Calculated properties

DFT (r2SCAN) predicts that H_i in a-Ga-Zn-O (Ga:Zn = 1:5) (remark: a learned potential made the glass; the activation energy is too high, to judge by measurements) has a standard deviation over samples of the long-range migration barrier from the deepest site, charge +1 of 0.17 eV.

DD-PBE0 gives H interstitial in amorphous In-Ga-Zn-O (In:Ga:Zn = 2:2:1) (remark: a learned potential made the glass; the activation energy is too high, to judge by measurements) a standard deviation over samples of the long-range migration barrier from the deepest site, charge +1 of 0.12 eV.

HISS gives interstitial H in amorphous Ga-Zn oxide (Ga:Zn = 2:1) (remark: a learned potential made the glass; the activation energy is too high, to judge by measurements) a standard deviation over samples of the long-range migration barrier from the deepest site, charge +1 of 0.18 eV.

HSE06 (relaxed in HSE06) gives O vacancy in amorphous In–Ga–Zn–O with a cation ratio In:Ga:Zn of 1:3:2 (remark: a learned potential made the glass; not checked against measurements) a standard deviation over samples of the long-range migration barrier from the deepest site, charge +2 of 0.20 eV.

hybrid DFT (HSE06) gives H interstitial in amorphous In-Ga-Zn-O (In:Ga:Zn = 4:1:1) (remark: a learned potential made the glass; the activation energy is too high, to judge by measurements) a standard deviation over samples of the long-range migration barrier from the deepest site, charge +1 of 0.23 eV.

HSE06 (relaxed in HSE06) gives oxygen vacancy in amorphous indium–zinc oxide (In:Zn atomic ratio 2:1) (remark: a learned potential made the glass; not checked against measurements) a standard deviation over samples of the long-range migration barrier from the deepest site, charge +2 of 0.19 eV.

DD-PBE0 gives interstitial H in amorphous In-Zn oxide (In:Zn = 1:3) (remark: a learned potential made the glass; the activation energy is too high, to judge by measurements) a standard deviation over samples of the long-range migration barrier from the deepest site, charge +1 of 0.16 eV.

DD-PBE0 gives oxygen vacancy in amorphous indium–gallium oxide (In:Ga atomic ratio 1:2) (remark: a learned potential made the glass; not checked against measurements) a standard deviation over samples of the long-range migration barrier from the deepest site, charge +2 of 0.36 eV.

HISS predicts that H interstitial in amorphous In-Ga-Zn-O (In:Ga:Zn = 1:1:2) (remark: a learned potential made the glass; the activation energy is too high, to judge by measurements) has a standard deviation over samples of the long-range migration barrier from the deepest site, charge +1 of 0.11 eV.

hybrid DFT (HSE06) gives interstitial H in amorphous In-Ga-Zn oxide (In:Ga:Zn = 1:4:1) (remark: a learned potential made the glass; the activation energy is too high, to judge by measurements) a standard deviation over samples of the long-range migration barrier from the deepest site, charge +1 of 0.13 eV.

DD-PBE0 predicts that H_i in a-In-Ga-O (In:Ga = 2:1) (remark: a learned potential made the glass; the activation energy is too high, to judge by measurements) has a standard deviation over samples of the long-range migration barrier from the deepest site, charge +1 of 0.12 eV.

hybrid DFT (HSE06) gives oxygen vacancy in amorphous indium–zinc oxide (In:Zn atomic ratio 5:1) (remark: a learned potential made the glass; not checked against measurements) a standard deviation over samples of the long-range migration barrier from the deepest site, charge +2 of 0.20 eV.